DFT results

monoclinic HfO4Zr (Pc), Pt_Hf, total magnetic moment 0 μB for q = -2 and 1 μB for q = -3, metastable configuration at q = -3
functional: DD-r2SCAN
remark: one charge is never the lowest (negative U); the host also self-traps holes; such values missed their lab check
emission linewidth at 0 K for hole capture by the -3 charge state: 0.63 eV

monoclinic Ga2O3, C_i, spin magnetic moments of 1 and 0 μB in charge states -1 and -2, respectively
functional: HISS
remark: the host also self-traps holes; such values missed their lab check
emission linewidth at 0 K for hole capture by the -2 charge state: 0.57 eV